DFT results

Within hybrid DFT (HSE06), a complex of substitutional indium and substitutional carbon in diamond cubic Si (lowest-energy configuration for each charge state) is found to have a formation energy relative to the unstrained crystal at -1.5% hydrostatic volume strain, defect charge 0 of -116 meV, a formation energy relative to the unstrained crystal at +1.5% hydrostatic volume strain, defect charge 0 of 109 meV, an E_f(ε) − E_f(0) for charge state q = 0, biaxial strain ε = -2% in the (001) plane, most favorable orientation of -302 meV, an E_f(ε) − E_f(0) for charge state q = 0, biaxial strain ε = +2% in the (001) plane, most favorable orientation of 95 meV, an E_form(ε = -1%) − E_form(ε = 0), uniaxial σ ∥ [110], q = 0, lowest-energy orientation of -116 meV and an E_form(ε = +1%) − E_form(ε = 0), uniaxial σ ∥ [110], q = 0, lowest-energy orientation of 13 meV. Within hybrid DFT (HSE06), a complex of a vacant oxygen site and a titanium-for-hafnium substitution in o-HfO2 (Pca21) (lowest-energy configuration for each charge state) (remark: not checked against measurements) is found to have a formation energy relative to the unstrained crystal at -1.5% hydrostatic volume strain, charge +2, Fermi energy at the valence band edge of -99 meV, a formation energy relative to the unstrained crystal at +1.5% hydrostatic volume strain, charge +2, Fermi energy at the valence band edge of 72 meV, a change in defect formation energy at -2% biaxial strain in the (001) plane for charge state +2, with the Fermi level at the VBM of -54 meV, a change in defect formation energy at +2% biaxial strain in the (001) plane for charge state +2, with the Fermi level at the VBM of -61 meV, a change in defect formation energy at -1% strain under uniaxial stress along [100], charge state +2, Fermi level at the VBM of 7 meV and a change in defect formation energy at +1% strain under uniaxial stress along [100], charge state +2, Fermi level at the VBM of -28 meV. Within hybrid DFT (HSE06), N on C's site next to a vacancy of C in 4H-SiC (P63mc) (in its lowest form at each charge) (remark: not checked against measurements) is found to have a formation energy relative to the unstrained crystal at -1.5% hydrostatic volume strain, charge -1, Fermi energy at the valence band edge of -48 meV, a formation energy relative to the unstrained crystal at +1.5% hydrostatic volume strain, charge -1, Fermi energy at the valence band edge of 33 meV, a change in defect formation energy at -2% biaxial strain in the (001) plane for charge state -1, with the Fermi level at the VBM of -617 meV, a change in defect formation energy at +2% biaxial strain in the (001) plane for charge state -1, with the Fermi level at the VBM of 321 meV, a change in defect formation energy at -1% strain under uniaxial stress along [100] for charge state -1, most favorable orientation, Fermi level at the VBM of -257 meV and a change in defect formation energy at +1% strain under uniaxial stress along [100] for charge state -1, most favorable orientation, Fermi level at the VBM of -111 meV.